First-principles data

According to HISS, a Si dangling bond (backed by three Si, a centre of the Pb family) with added SH near the interface of SiO<sub>2</sub>/Si<sub>0.75</sub>Ge<sub>0.25</sub>(110) strained to Si (d<sub>int</sub> = 0.8 Å (in Si<sub>0.75</sub>Ge<sub>0.25</sub>, from interface #2)) (remark: one site in one model; the site was built around H, so may be tight; a lower structure may be missing; not checked against measurements) has a binding energy with respect to a gas-phase SH radical, positive when bound, with charge q = 0 before and after of 1.85 eV, a binding energy of SH (positive for bound) referenced to the free SH radical, E<sub>F</sub> at the valence-band maximum of Si<sub>0.75</sub>Ge<sub>0.25</sub> of 1.83 eV, an E<sub>b</sub> relative to an isolated SH radical (positive if bound), E<sub>F</sub> at midgap of Si<sub>0.75</sub>Ge<sub>0.25</sub> of 1.85 eV and a SH binding energy (positive = bound), free-radical reference, Fermi level at the bottom of the Si<sub>0.75</sub>Ge<sub>0.25</sub> conduction band of 1.85 eV.
At the r2SCAN meta-GGA level, a Si dangling bond (backed by two O and one Si) with added SH near the interface of SiO2 on Si(001) (model 2) (depth in a-SiO<sub>2</sub> = 0.9 Å, relative to interface 1) (remark: one site in one model; the defect moves or rebonds away from this site; the site was built around H, so may be tight; a lower structure may be missing; its depth differs with its charge; not checked against measurements) shows an energy released on binding a free SH radical, E<sub>F</sub> at the VBM of Si of 1.98 eV, a SH binding energy vs. the free radical, positive when bound, E<sub>F</sub> at Si mid-gap of 2.36 eV and an E<sub>b</sub> (>0 bound, free SH radical reference) with E<sub>F</sub> at the CBM of Si of 2.74 eV.
At the HISS level, an As dangling bond (backed by one As, one Ga and one In) with added SH near the interface of Al<sub>2</sub>O<sub>3</sub> on As-terminated In<sub>0.5</sub>Ga<sub>0.5</sub>As(001) (1.3 Å into In<sub>0.5</sub>Ga<sub>0.5</sub>As from its As-terminated (001) underside, which forms interface 2 with Al<sub>2</sub>O<sub>3</sub>) (remark: one site in one model; the site was built around H, so may be tight; a lower structure may be missing; the passivant doesn't stay bonded at the defect; the defect moves or rebonds away from this site; its depth differs with its charge; not checked against measurements) shows a binding energy with respect to a gas-phase SH radical, positive when bound, with charge q = -1 before and after of 1.27 eV and a SH binding energy (positive = bound), free-radical reference, Fermi level at the bottom of the In<sub>0.5</sub>Ga<sub>0.5</sub>As conduction band of 1.41 eV.